Calculated properties

Calculations on Tl6TeO12 [R-3] with r2SCAN (remark: may be too low, without LO-TO splitting) yield a highest phonon frequency of 695 cm-1.

Calculations on ZnTiN2 [P3m1] with r2SCAN yield a strongest Raman line of 64 cm-1, a strongest Raman line percent of area of 62, a strongest Raman line efficiency of 6900 ×10⁻⁹ per cm per sr, a total Raman efficiency of 11000 ×10⁻⁹ per cm per sr and a mean electronic permittivity of 10.74.

Calculations on PdSeO4 [C2/c] with r2SCAN yield a rms displacement along one axis at 0 K (Pd) of 0.038 Å, a rms displacement along one axis at 0 K (Se) of 0.038 Å and a rms displacement along one axis at 0 K (O) of 0.064 Å.

Calculations on Y2CBr2 [R-3m] (at 300 K) with r2SCAN+rVV10 yield a lattice thermal conductivity of 6.9 W/(m K), an isotopically pure lattice thermal conductivity of 7.0 W/(m K), a lattice thermal conductivity in 100 nm grains of 4.6 W/(m K), a lattice thermal diffusivity of 4.3 mm²/s, an isochoric heat capacity of 1.60 MJ/(m³ K) and a heat capacity weighted anharmonic linewidth percent of frequency of 1.7.

Calculations on CsDyMo2O8 [P2/c] with r2SCAN yield a highest polar longitudinal frequency of 966 cm-1.

Calculations on AgIn5O8 [F-43m] (temperature: 300 K) with r2SCAN yield a frequency below which heat is carried (50%) of 76 cm-1 and a frequency below which heat is carried (90%) of 222 cm-1.

Calculations on hole carriers in V2O5 [Fdd2] with HSE06 with spin–orbit coupling (remark: The holes are so heavy that they may hop rather than move in bands, which the calculation assumes) yield a Seebeck coefficient at 600 K (doping 1e+18 per cm³) of 842 μV/K, a Seebeck coefficient at 600 K (doping 1e+19 per cm³) of 644 μV/K, a Seebeck coefficient at 600 K (doping 1e+20 per cm³) of 445 μV/K and a Seebeck coefficient at 600 K (doping 1e+21 per cm³) of 245 μV/K.

Calculations on Li2VF6 [P42/mnm] (temperature: 300 K) with r2SCAN+U yield a lattice thermal conductivity (a) of 2.9 W/(m K), a lattice thermal conductivity (b) of 2.9 W/(m K) and a lattice thermal conductivity (c) of 2.4 W/(m K).